Relaxed structures from a DFT study of P on In's site near the interface of Al2O3 on In-terminated InP(001)

They can include metastable forms and reference structures, such as a clean host or a free molecule. Learned potentials proposed many of the starting structures, and made any amorphous part.

A periodic cell (Al58H2In55O98P49, charge +1, net moment 1 μB), relaxed in r2SCAN:
262
Lattice="11.8136 0 0 0 11.8136 0 0.3338 0.4991 31.6408" pbc="T T T"
In 6.455 5.704 -0.002
In 0.525 0.139 0.062
In 8.985 3.032 0.118
O 7.876 10.836 0.114
In 2.761 3.294 0.207
In 11.504 6.28 0.158
In 6.056 0.042 0.415
In 8.916 9.215 0.891
In 2.943 9.081 0.998
P 4.526 4.738 1.556
P 7.412 1.774 1.694
P 10.284 4.626 1.688
P 1.573 1.706 1.838
P 1.362 7.397 1.835
P 7.322 7.462 1.781
P 10.644 10.775 1.838
P 4.556 10.637 2.043
In 5.908 3.268 3.147
In 8.968 0.302 3.176
In 11.834 3.197 3.166
In 3.072 6.067 3.206
In 8.847 6.052 3.259
In 0.052 9.108 3.283
In 3.013 0.338 3.409
In 5.982 8.983 3.354
P 10.378 1.766 4.731
P 1.555 4.613 4.68
P 10.379 7.566 4.689
P 7.521 10.559 4.671
P 4.596 1.774 4.798
P 7.391 4.597 4.788
P 4.428 7.58 4.777
P 1.56 10.548 4.781
In 0.093 6.128 6.146
In 6.045 0.17 6.202
In 11.85 0.255 6.17
In 3.011 3.193 6.218
In 5.946 6.129 6.228
In 8.945 9.074 6.172
In 8.943 3.177 6.26
In 3.009 9.093 6.26
P 10.439 10.523 7.616
P 1.518 1.707 7.668
P 4.457 4.68 7.704
P 10.388 4.718 7.672
P 1.514 7.609 7.687
P 7.44 7.642 7.66
P 4.484 10.611 7.687
P 7.525 1.624 7.843
In 11.814 3.175 9.098
In 5.994 9.157 9.111
In 2.993 0.267 9.174
In 5.937 3.218 9.181
In 2.993 6.154 9.181
In 8.906 6.184 9.159
In 11.853 9.097 9.161
P 8.158 1.014 9.924
P 10.242 1.621 10.547
P 7.54 10.744 10.546
P 4.459 1.742 10.647
P 1.458 4.671 10.622
P 7.439 4.707 10.628
P 10.4 7.627 10.646
P 4.521 7.654 10.619
P 1.501 10.584 10.621
In 5.969 0.298 12.131
In 2.96 3.23 12.092
In 8.928 3.254 12.118
In 5.98 6.18 12.137
In 2.968 9.076 12.063
In 8.96 9.145 12.09
In 11.805 11.993 12.13
In 11.856 6.153 12.164
P 1.423 1.798 13.534
P 4.445 10.565 13.471
P 7.453 1.8 13.582
P 4.466 4.683 13.563
P 10.391 4.68 13.648
P 1.514 7.657 13.618
P 7.487 7.664 13.591
P 10.329 10.579 13.655
In 2.985 0.282 14.875
In 5.975 9.204 14.972
In 8.891 0.343 15.103
In 5.916 3.208 15.08
In 2.997 6.139 15.053
In 11.766 9.037 15.137
In 11.821 3.211 15.194
In 8.932 6.134 15.161
P 4.606 1.482 16.422
P 4.606 7.606 16.435
P 1.405 10.76 16.361
P 7.267 10.786 16.476
P 7.417 4.608 16.621
P 1.562 4.712 16.59
P 10.397 1.669 16.683
P 10.483 7.467 16.743
In 2.969 9.143 17.45
In 8.812 9.139 17.555
In 3.028 2.936 17.66
In 6.31 6.45 17.97
In 0.321 0.421 18.199
In 8.817 3.011 18.184
O 1.473 7.974 18.341
In 6.02 0.354 18.467
In 0.5 6.166 18.484
O 7.28 8.129 18.601
O 1.485 2.032 18.778
O 7.753 1.413 19.141
O 4.42 3.315 19.147
H 9.563 4.109 19.292
O 2.638 10.168 19.3
O 8.586 10.261 19.363
O 4.28 0.684 19.744
O 3.316 5.98 19.661
Al 1.277 9.01 19.74
O 5.595 10.253 19.804
O 0.661 4.587 19.913
Al 7.105 9.307 19.929
Al 4.55 4.822 19.994
O 6.023 5.83 19.962
O 11.377 9.338 19.975
O 11.514 11.783 20.117
Al 1.078 2.908 20.243
Al 10.064 10.664 20.333
Al 3.938 10.848 20.324
O 11.696 6.939 20.618
Al 4.338 2.228 20.745
Al 7.917 1.414 20.959
O 11.359 2.465 21
O 6.205 2.17 21.121
Al 3.03 6.797 21.144
O 2.225 8.324 21.084
O 2.554 2.921 21.224
O 9.482 0.449 21.338
Al 0.39 5.486 21.402
O 7.108 8.236 21.386
Al 6.149 6.714 21.54
Al 10.919 8.332 21.49
O 4.703 4.011 21.581
O 9.523 9.543 21.605
O 8.482 3.056 21.696
Al 11.325 0.804 21.818
O 3.14 10.635 21.983
Al 10.207 3.253 22.135
Al 6.643 3.669 22.124
O 2.056 5.636 22.134
O 4.484 6.894 22.134
O 7.251 11.943 22.135
O 4.225 1.156 22.336
O 10.867 4.882 22.402
O 1.198 0.896 22.55
Al 3.013 4.062 22.59
O 6.864 5.434 22.55
O 9.816 7.379 22.625
Al 2.116 9.242 22.62
Al 8.424 8.564 22.681
O 0.295 9.053 22.665
Al 5.899 1.057 22.812
Al 8.896 11.514 23.016
Al 2.808 12.114 23
O 10.792 11.46 23.22
O 10.921 2.281 23.44
O 6.433 2.668 23.573
Al 10.183 6.017 23.651
O 1.557 3.711 23.762
O 2.835 8.088 23.783
O 4.096 4.727 23.873
O 8.493 9.977 23.863
Al 0.987 2.025 23.96
Al 3.768 6.546 23.978
O 7.563 7.698 24.023
Al 11.723 10.213 23.975
O 8.751 1.112 24.159
O 1.742 10.323 24.231
Al 7.155 6.013 24.251
O 8.867 5.185 24.446
O 2.74 1.211 24.546
O 6.08 0.425 24.585
O 11.664 6.35 24.592
Al 7.249 1.737 24.809
Al 1.125 5.091 24.87
O 5.272 6.836 24.852
Al 10.225 1.627 25.098
Al 8.13 8.949 25.293
Al 2.357 8.963 25.25
O 12.012 1.417 25.415
Al 4.983 4.516 25.384
O 6.719 4.747 25.419
O 2.561 5.941 25.387
O 10.95 9.553 25.41
O 6.322 9.559 25.586
O 9.4 7.581 25.757
Al 8.451 4.123 25.897
Al 11.32 7.754 25.873
O 10.149 3.308 25.978
Al 5.371 8.155 26.048
Al 3.649 1.368 26.061
O 4.568 2.933 26.133
Al 6.038 11.233 26.054
O 7.757 2.494 26.259
O 1.202 8.305 26.385
O 3.692 8.734 26.361
O 9.685 0.459 26.493
O 0.995 4.264 26.453
O 4.525 11.789 26.749
O 8.552 9.715 26.903
Al 10.228 10.511 26.883
Al 0.716 0.959 26.994
O 4.462 5.3 27.004
Al 2.582 5.068 27.141
Al 11.367 3.576 27.241
O 11.059 6.52 27.196
Al 9.293 6.633 27.237
O 6.53 7.445 27.245
O 12.029 11.158 27.236
O 2.355 1.419 27.311
O 8.609 5.038 27.44
O 6.898 12.074 27.407
Al 8.383 1.28 27.596
Al 2.567 8.067 27.746
Al 4.782 3.623 27.893
O 11.513 1.982 28.051
O 1.899 6.406 28.109
Al 5.523 6.309 28.258
Al 7.635 8.848 28.259
O 3.039 3.774 28.375
O 10.784 9.413 28.422
O 4.128 7.528 28.541
Al 5.355 12.143 28.53
O 4.86 2.053 28.628
O 6.127 4.611 28.645
Al 12.058 6.12 28.552
O 6.07 9.677 28.636
O 8.817 7.462 28.664
O 8.543 2.667 28.775
O 11.642 4.418 28.824
Al 0.388 10.348 28.766
Al 3.043 1.9 28.937
Al 7.857 4.246 28.905
O 1.979 9.505 28.856
O 9.193 12.111 29.041
O 3.66 11.93 29.343
Al 10.646 1.202 29.418
Al 5.15 8.54 29.569
Al 9.994 8.385 29.678
O 11.458 7.101 29.805
O 8.458 9.528 29.78
O 6.099 7.078 29.93
O 11.789 11.697 29.897
Al 3 10.484 29.971
Al 8.023 11.196 29.994
O 6.425 12.018 30.016
O 1.737 2.147 30.164
Al 0.556 3.484 30.17
O 8.111 4.83 30.612
O 10.909 2.463 30.731
O 4.155 9.358 30.719
H 4.31 2.996 30.88
O 1.27 4.726 31.203
O 10.362 8.419 31.437
O 2.103 10.824 31.441

A periodic cell (Al58H2In55O98P49, charge +1, net moment 1 μB), relaxed in r2SCAN:
262
Lattice="11.8136 0 0 0 11.8136 0 0.3338 0.4991 31.6408" pbc="T T T"
In 6.459 5.68 0
In 0.548 0.132 0.063
In 8.996 3.024 0.112
O 7.885 10.814 0.123
In 2.784 3.295 0.207
In 11.511 6.278 0.155
In 6.066 0.027 0.417
In 8.92 9.189 0.902
In 2.94 9.065 0.991
P 4.546 4.717 1.587
P 7.416 1.772 1.682
P 10.301 4.616 1.675
P 1.632 1.69 1.842
P 1.379 7.371 1.836
P 7.342 7.411 1.789
P 10.668 10.749 1.821
P 4.561 10.615 2.026
In 8.988 0.295 3.126
In 0.075 3.215 3.126
In 5.931 3.247 3.182
In 3.086 6.052 3.227
In 8.858 5.991 3.285
In 5.958 8.926 3.315
In 0.074 9.088 3.273
In 3.08 0.331 3.434
P 10.407 1.788 4.645
P 7.519 10.512 4.562
P 1.583 4.595 4.706
P 10.401 7.53 4.674
P 4.439 7.557 4.806
P 1.596 10.536 4.758
P 4.67 1.741 4.869
P 7.417 4.536 4.854
In 0.072 0.275 6.059
In 8.929 9.041 6.073
In 0.096 6.106 6.16
In 6.163 11.892 6.23
In 8.986 3.055 6.314
In 3.056 3.188 6.257
In 5.949 6.093 6.266
In 3.019 9.093 6.27
P 10.192 10.777 7.488
P 8.585 0.558 7.631
P 1.488 1.709 7.658
P 10.369 4.692 7.692
P 1.421 7.699 7.698
P 7.439 7.676 7.654
P 4.503 10.623 7.705
P 4.478 4.662 7.771
In 6.107 3.091 9.137
In 11.783 3.153 9.129
In 8.884 6.195 9.148
In 6.007 9.185 9.146
In 11.715 9.243 9.145
In 2.991 0.3 9.16
In 2.95 6.191 9.156
P 8.24 0.91 9.741
P 10.182 1.654 10.638
P 4.462 1.776 10.627
P 1.427 4.696 10.609
P 7.422 4.731 10.629
P 4.487 7.682 10.608
P 10.345 7.689 10.626
P 1.449 10.647 10.599
P 7.494 10.793 10.647
In 2.916 9.105 12.034
In 2.953 3.265 12.066
In 5.939 6.198 12.123
In 11.828 6.2 12.134
In 8.919 9.167 12.129
In 11.78 0.219 12.164
In 5.895 0.335 12.17
In 8.888 3.313 12.155
P 1.419 1.837 13.535
P 4.39 10.578 13.476
P 7.415 1.832 13.59
P 4.441 4.705 13.564
P 10.377 4.728 13.647
P 1.484 7.684 13.608
P 7.448 7.67 13.6
P 10.311 10.598 13.674
In 2.956 0.31 14.888
In 2.969 6.164 15.045
In 5.941 9.222 14.969
In 8.865 0.369 15.102
In 5.887 3.235 15.09
In 11.744 9.054 15.148
In 11.807 3.246 15.188
In 8.906 6.156 15.171
P 4.588 1.498 16.427
P 4.583 7.621 16.433
P 1.384 10.777 16.368
P 7.243 10.803 16.472
P 7.395 4.626 16.63
P 1.547 4.736 16.594
P 10.378 1.699 16.673
P 10.463 7.484 16.751
In 2.952 9.16 17.448
In 8.79 9.157 17.55
In 3.015 2.957 17.663
In 6.287 6.469 17.974
In 0.297 0.446 18.193
In 8.8 3.03 18.188
O 1.463 7.985 18.342
In 6.01 0.367 18.47
In 0.483 6.18 18.493
O 7.263 8.144 18.6
O 1.474 2.045 18.775
O 7.749 1.421 19.141
O 4.416 3.321 19.148
H 9.55 4.125 19.296
O 2.636 10.174 19.305
O 8.581 10.269 19.364
O 4.273 0.69 19.745
O 3.318 5.985 19.662
Al 1.277 9.019 19.744
O 5.593 10.264 19.812
O 0.658 4.593 19.916
Al 7.1 9.316 19.935
Al 4.55 4.825 19.997
O 6.022 5.835 19.964
O 11.377 9.345 19.984
O 11.506 11.791 20.111
Al 1.073 2.914 20.245
Al 10.061 10.667 20.334
Al 3.936 10.854 20.327
O 11.69 6.941 20.619
Al 4.334 2.232 20.746
Al 7.915 1.416 20.96
O 11.356 2.469 21.002
O 6.203 2.171 21.123
Al 3.029 6.799 21.146
O 2.223 8.325 21.086
O 2.552 2.923 21.223
O 9.481 0.452 21.34
Al 0.387 5.49 21.405
O 7.106 8.239 21.388
Al 6.149 6.716 21.543
Al 10.917 8.336 21.492
O 4.702 4.011 21.581
O 9.518 9.545 21.605
O 8.48 3.057 21.699
Al 11.323 0.807 21.818
O 3.139 10.635 21.985
Al 10.205 3.255 22.139
Al 6.643 3.669 22.127
O 2.055 5.638 22.135
O 4.484 6.893 22.137
O 7.25 11.943 22.135
O 4.223 1.157 22.337
O 10.865 4.884 22.405
O 1.197 0.897 22.549
Al 3.012 4.064 22.591
O 6.863 5.434 22.552
O 9.816 7.382 22.627
Al 2.116 9.241 22.622
Al 8.423 8.565 22.683
O 0.295 9.053 22.668
Al 5.897 1.056 22.813
Al 8.896 11.513 23.017
Al 2.807 12.113 23.001
O 10.793 11.459 23.219
O 10.921 2.279 23.44
O 6.432 2.666 23.575
Al 10.182 6.02 23.655
O 1.557 3.71 23.762
O 2.836 8.086 23.784
O 4.097 4.724 23.875
O 8.494 9.977 23.865
Al 0.987 2.024 23.961
Al 3.77 6.544 23.983
O 7.567 7.696 24.024
Al 11.724 10.213 23.977
O 8.752 1.11 24.161
O 1.743 10.322 24.232
Al 7.152 6.013 24.255
O 8.868 5.183 24.447
O 2.741 1.207 24.547
O 6.08 0.422 24.586
O 11.667 6.349 24.591
Al 7.249 1.734 24.811
Al 1.126 5.09 24.871
O 5.278 6.836 24.851
Al 10.227 1.623 25.1
Al 8.136 8.945 25.295
Al 2.36 8.962 25.251
O 12.015 1.412 25.414
Al 4.987 4.5 25.381
O 6.721 4.741 25.419
O 2.563 5.939 25.387
O 10.953 9.55 25.411
O 6.328 9.554 25.589
O 9.407 7.576 25.755
Al 8.454 4.119 25.897
Al 11.325 7.751 25.873
O 10.153 3.304 25.98
Al 3.654 1.357 26.061
O 4.575 2.92 26.131
Al 5.377 8.152 26.051
Al 6.044 11.228 26.054
O 7.76 2.489 26.261
O 1.206 8.301 26.385
O 3.696 8.73 26.36
O 9.69 0.454 26.494
O 0.999 4.26 26.452
O 4.531 11.78 26.751
O 8.559 9.71 26.904
Al 10.234 10.506 26.885
Al 0.721 0.953 26.993
O 4.467 5.288 26.999
Al 2.588 5.06 27.139
Al 11.371 3.571 27.243
O 11.065 6.512 27.194
Al 9.299 6.626 27.235
O 6.538 7.436 27.243
O 12.035 11.152 27.234
O 2.361 1.407 27.312
O 8.614 5.032 27.439
O 6.905 12.067 27.407
Al 8.391 1.273 27.598
Al 2.574 8.059 27.742
Al 4.788 3.613 27.891
O 11.521 1.977 28.051
O 1.907 6.399 28.107
Al 5.531 6.298 28.254
Al 7.643 8.841 28.259
O 3.044 3.762 28.37
O 10.792 9.408 28.421
Al 12.066 6.114 28.549
O 4.137 7.517 28.534
Al 5.366 12.135 28.532
O 4.868 2.044 28.628
O 6.134 4.6 28.64
O 6.076 9.665 28.637
O 8.825 7.455 28.663
O 8.552 2.66 28.774
O 11.652 4.412 28.827
O 1.988 9.497 28.849
Al 0.398 10.341 28.764
Al 3.051 1.889 28.936
Al 7.863 4.238 28.902
O 9.203 12.105 29.045
O 3.672 11.92 29.346
Al 10.66 1.193 29.419
Al 5.158 8.524 29.568
Al 10.003 8.378 29.676
O 11.471 7.099 29.801
O 8.467 9.519 29.779
O 6.101 7.06 29.933
O 11.804 11.691 29.895
Al 3.011 10.471 29.965
Al 8.037 11.187 30.001
O 6.44 12.009 30.016
O 1.75 2.138 30.167
Al 0.571 3.478 30.172
O 8.119 4.82 30.608
O 10.924 2.455 30.732
O 4.161 9.343 30.715
H 4.331 3.038 30.85
O 1.285 4.717 31.208
O 10.367 8.408 31.434
O 2.106 10.804 31.43

A periodic cell (Al58H2In55O98P49, charge -1, net moment 1 μB), relaxed in r2SCAN:
262
Lattice="11.8136 0 0 0 11.8136 0 0.3338 0.4991 31.6408" pbc="T T T"
In 6.45 5.732 0.01
In 0.5 0.136 0.087
O 7.886 10.851 0.113
In 8.974 3.06 0.156
In 2.752 3.318 0.242
In 11.484 6.314 0.175
In 6.059 0.049 0.432
In 8.921 9.239 0.934
In 2.93 9.092 1.009
P 4.506 4.776 1.54
P 7.397 1.791 1.706
P 10.274 4.655 1.694
P 1.528 1.724 1.831
P 1.342 7.42 1.846
P 7.301 7.502 1.775
P 10.64 10.793 1.872
P 4.53 10.659 2.04
In 8.956 0.321 3.222
In 11.796 3.201 3.205
In 5.871 3.294 3.152
In 3.048 6.082 3.227
In 8.833 6.096 3.264
In 0.04 9.122 3.335
In 2.954 0.341 3.416
In 5.965 9.022 3.381
P 4.526 1.795 4.749
P 1.526 4.63 4.687
P 7.364 4.649 4.739
P 10.352 7.586 4.716
P 7.472 10.611 4.693
P 10.326 1.81 4.768
P 4.405 7.606 4.776
P 1.518 10.579 4.827
In 11.77 0.268 6.227
In 6.068 0.354 6.243
In 2.985 3.199 6.225
In 5.923 6.136 6.224
In 11.872 6.125 6.183
In 8.905 9.114 6.182
In 8.763 3.148 6.298
In 2.999 9.117 6.289
P 1.507 1.702 7.689
P 4.469 4.655 7.7
P 10.362 4.662 7.652
P 1.527 7.59 7.698
P 7.437 7.626 7.662
P 4.525 10.63 7.658
P 10.338 10.554 7.727
P 7.591 1.558 7.855
In 6.029 3.126 9.045
In 11.794 3.156 9.144
In 8.931 6.155 9.148
In 6.013 9.164 9.118
In 3.017 0.237 9.162
In 3.019 6.134 9.166
In 11.852 9.089 9.153
P 9.569 11.41 9.802
P 4.494 1.754 10.601
P 1.494 4.659 10.619
P 7.417 4.682 10.588
P 4.538 7.636 10.613
P 1.515 10.58 10.625
P 7.572 10.626 10.608
P 10.329 1.647 10.665
P 10.406 7.6 10.656
In 6.036 0.323 12.032
In 2.995 9.076 12.038
In 11.854 0.222 12.145
In 2.996 3.205 12.068
In 8.912 3.25 12.061
In 11.873 6.128 12.143
In 6 6.153 12.113
In 8.926 9.071 12.122
P 4.532 10.558 13.418
P 1.53 1.769 13.585
P 7.483 1.782 13.567
P 10.409 4.634 13.633
P 4.49 4.66 13.561
P 1.539 7.644 13.607
P 10.364 10.541 13.633
P 7.511 7.562 13.651
In 3.082 0.239 14.869
In 6.009 9.167 14.94
In 3.014 6.119 15.029
In 8.93 0.294 15.057
In 5.949 3.183 15.054
In 11.789 9.024 15.117
In 11.862 3.176 15.158
In 8.967 6.063 15.174
P 1.448 10.742 16.349
P 4.649 1.473 16.444
P 4.622 7.589 16.427
P 7.286 10.765 16.459
P 7.433 4.564 16.643
P 1.573 4.7 16.581
P 10.416 1.643 16.659
P 10.503 7.446 16.746
In 2.982 9.115 17.444
In 8.822 9.119 17.532
In 3.041 2.928 17.639
In 6.325 6.43 17.951
In 0.341 0.413 18.167
In 8.845 2.979 18.164
In 6.038 0.345 18.441
In 0.472 6.158 18.443
O 1.497 7.945 18.358
O 7.3 8.103 18.598
O 1.503 2.021 18.778
O 7.767 1.395 19.144
O 4.42 3.304 19.151
H 9.602 4.047 19.297
O 2.655 10.147 19.306
O 8.602 10.239 19.358
O 3.34 5.974 19.665
Al 1.294 8.994 19.738
O 4.3 0.668 19.756
O 5.607 10.229 19.807
O 0.67 4.587 19.904
Al 7.119 9.29 19.912
Al 4.567 4.812 19.989
O 6.041 5.818 19.961
O 11.398 9.336 19.985
O 11.519 11.782 20.098
Al 1.09 2.909 20.23
Al 10.077 10.653 20.319
Al 3.955 10.832 20.318
O 11.698 6.939 20.628
Al 4.345 2.219 20.736
Al 7.927 1.409 20.951
O 11.378 2.46 21.004
O 6.215 2.167 21.121
Al 3.042 6.791 21.139
O 2.233 8.316 21.095
O 2.56 2.917 21.224
O 9.494 0.445 21.333
Al 0.399 5.484 21.39
O 7.122 8.227 21.381
Al 6.159 6.708 21.531
Al 10.932 8.331 21.493
O 4.714 4.007 21.581
O 9.537 9.543 21.606
O 8.493 3.051 21.697
Al 11.341 0.789 21.792
O 3.152 10.633 21.988
Al 10.22 3.246 22.131
Al 6.651 3.666 22.12
O 2.066 5.633 22.132
O 4.495 6.895 22.135
O 7.263 11.943 22.133
O 4.233 1.163 22.342
O 10.876 4.879 22.397
O 1.204 0.891 22.548
O 6.872 5.432 22.55
Al 3.022 4.058 22.586
O 9.822 7.379 22.63
Al 2.124 9.242 22.621
Al 8.432 8.563 22.675
O 0.304 9.05 22.675
Al 5.909 1.058 22.805
Al 8.91 11.511 23.007
Al 2.817 12.118 22.997
O 10.805 11.46 23.212
O 10.928 2.292 23.45
O 6.444 2.667 23.569
Al 10.191 6.01 23.645
O 1.564 3.708 23.762
O 2.842 8.09 23.786
O 4.101 4.729 23.872
O 8.498 9.977 23.857
Al 0.986 2.023 23.957
Al 3.771 6.546 23.973
O 7.565 7.699 24.019
Al 11.73 10.214 23.978
O 8.763 1.108 24.152
Al 7.162 6.013 24.248
O 1.747 10.324 24.235
O 8.872 5.186 24.445
O 2.742 1.213 24.545
O 6.09 0.422 24.578
O 11.665 6.345 24.595
Al 7.261 1.731 24.8
Al 1.128 5.086 24.869
O 5.27 6.839 24.853
Al 10.229 1.632 25.1
Al 2.357 8.963 25.252
Al 8.128 8.951 25.288
O 12.016 1.411 25.414
Al 4.983 4.527 25.387
O 6.721 4.753 25.419
O 2.562 5.941 25.384
O 10.95 9.556 25.41
O 6.316 9.561 25.575
O 9.4 7.583 25.758
Al 8.453 4.126 25.901
Al 11.317 7.754 25.875
O 10.152 3.314 25.98
Al 5.367 8.159 26.049
Al 3.646 1.376 26.064
O 4.567 2.941 26.129
Al 6.036 11.235 26.052
O 7.762 2.494 26.246
O 1.199 8.305 26.381
O 3.688 8.737 26.365
O 9.682 0.46 26.488
O 0.996 4.264 26.451
O 4.52 11.792 26.738
O 8.544 9.722 26.892
Al 10.225 10.515 26.884
Al 0.714 0.963 27
O 4.46 5.308 27.004
Al 2.579 5.072 27.145
Al 11.367 3.58 27.246
O 11.057 6.524 27.201
Al 9.291 6.64 27.242
O 6.525 7.448 27.238
O 12.029 11.16 27.238
O 2.352 1.427 27.311
O 8.605 5.045 27.441
O 6.894 12.079 27.4
Al 8.38 1.284 27.595
Al 2.559 8.072 27.752
Al 4.78 3.626 27.894
O 11.498 1.982 28.043
O 1.888 6.411 28.109
Al 5.522 6.317 28.264
Al 7.619 8.861 28.251
O 3.04 3.78 28.37
O 10.773 9.423 28.417
O 4.119 7.528 28.541
Al 5.353 12.139 28.535
O 4.856 2.052 28.618
O 6.123 4.617 28.642
Al 12.048 6.125 28.569
O 6.039 9.683 28.604
O 8.807 7.477 28.659
O 8.522 2.676 28.757
O 11.64 4.42 28.824
Al 0.377 10.356 28.776
Al 3.037 1.908 28.947
Al 7.852 4.256 28.915
O 1.969 9.509 28.855
O 9.19 12.126 29.037
O 3.655 11.93 29.336
Al 10.643 1.215 29.428
Al 5.14 8.549 29.565
Al 9.974 8.405 29.681
O 11.435 7.111 29.811
O 8.435 9.547 29.754
O 6.101 7.094 29.918
O 11.773 11.701 29.901
Al 2.991 10.49 29.976
Al 8.026 11.215 30.005
O 6.422 12.017 30.017
O 1.709 2.143 30.141
Al 0.547 3.49 30.186
O 8.105 4.845 30.611
O 10.889 2.481 30.727
O 4.144 9.362 30.714
H 4.251 2.987 30.872
O 1.268 4.743 31.189
O 10.353 8.466 31.427
O 2.087 10.828 31.433
